crystal, symmetry, functional, net magnetic moment excluding 4f moments [μB per formula unit]
Ba2Sm2Fe4O11, "Cmmm, no. 65", r²SCAN+U, 0.00
Ba2ErCu3O6, "P4/mmm, no. 123", r²SCAN+U, 0.00